First-principles data

r²SCAN+rVV10 gives a-Si–Al–O–N (26.7 at.% Si, 14.4 at.% Al, 27.1 at.% O and 31.8 at.% N) (remark: a learned potential made the glass) a mass per unit volume of 2.951 g/cm3, a Young's modulus of 187 GPa, a mean coordination of the cations of 4.11, a mean bond length of 1.756 Å and a formation energy relative to the pure elements of -1.96 eV per atom.

r²SCAN+rVV10 gives a-Zn–Ga–Sn–O (25.1 at.% Zn, 14.1 at.% Ga, 4.8 at.% Sn and 55.9 at.% O) (remark: a learned potential made the glass) a mass per unit volume of 5.490 g/cm3, a Young's modulus of 96.8 GPa, a mean coordination of the cations of 4.40, a mean bond length of 1.958 Å and a formation energy relative to the pure elements of -1.73 eV per atom.

DFT (r2SCAN) gives amorphous Si38Al26B21Ca15 oxide (remark: a learned potential made the glass) a static relative permittivity of 5.95.

DFT (r2SCAN) predicts that a-GeAsSe (atomic ratio Ge:As:Se = 47:8:45) (remark: a learned potential made the glass) has a static relative permittivity of 19.3.

DFT (r2SCAN) gives a-Zr–Hf–O–N (26.4 at.% Zr, 10.8 at.% Hf, 39.6 at.% O and 23.2 at.% N) (remark: a learned potential made the glass) a static relative permittivity of 28.1.

r²SCAN+rVV10 predicts that a-GeTeSe (atomic ratio Ge:Te:Se = 5:52:43) (remark: a learned potential made the glass) has a mass per unit volume of 5.141 g/cm3, a Young's modulus of 15.1 GPa, an average atomic coordination of 2.23, a mean bond length of 2.610 Å and a formation energy relative to the pure elements of 0.0649 eV per atom.

r²SCAN+rVV10 gives a-La–Hf–O (26.8 at.% La, 11 at.% Hf and 62.2 at.% O) (remark: a learned potential made the glass) a mass per unit volume of 7.015 g/cm3, a Young's modulus of 84.7 GPa, a mean coordination of the cations of 6.42, a mean bond length of 2.371 Å and a formation energy relative to the pure elements of -3.72 eV per atom.

DFT (r2SCAN) gives a-La–Al–Ti–Nb–O (22.4 at.% La, 8.3 at.% Al, 4.2 at.% Ti, 3 at.% Nb and 62 at.% O) (remark: a learned potential made the glass) a static relative permittivity of 20.0.

DFT (r2SCAN) predicts that amorphous Si78B10Al7Ti5 oxide (remark: a learned potential made the glass) has a static relative permittivity of 4.38.

DFT (r2SCAN) gives a-Al–Hf–O–N (33.5 at.% Al, 10 at.% Hf, 28.8 at.% O and 27.7 at.% N) (remark: a learned potential made the glass) a static relative permittivity of 12.8.

r²SCAN with HSE06's shift predicts that a-GeAsSe (atomic ratio Ge:As:Se = 19:23:58) (remark: a learned potential made the glass) has a refractive index at 1550 nm of 2.686.

DFT (r2SCAN) gives amorphous In59Al23Zr18 oxide (remark: a learned potential made the glass) a static relative permittivity of 16.7.